Simulation summary

Formula & Case & Theory & Remark & Number of vacant Hf sites left & Number of vacant O sites left \\
\hline
HfO$_2$ & Hf recoil, monoclinic baddeleyite structure, axes a < b < c, β = 99°, bonded to 7 O, 192-atom cell at 0 K, kicked about 3° off [010], 38° from pointing at a bonded neighbour, on a line that passes 1.3 Å from the O atom 1.6 Å ahead, one trajectory after a recoil of 42.8 eV & r2SCAN molecular dynamics & there may be one vacancy fewer & 2 & 0.00 \\